Computed values

gas-phase dissociation SnCl2(OEt)⁺ → SnCl(OEt)⁺ + Cl; ωB97M-V//ωB97X-D3(BJ) (remark: not checked against measurements; the ion is at best metastable); dissociation energy at 0 K: 2.77 eV